Computed values

Crystal & Space group & Case & Theory & Result \\
\hline
hexagonal LaY & P$\bar{6}$m2 & - & MACE-MPA-0 (machine-learned potential) & lowest optical phonon at the zone centre (negative if imaginary) 56.92 cm⁻¹ \\
WSe2 & - & sheet & PBEsol & electron affinity 3.6 eV \\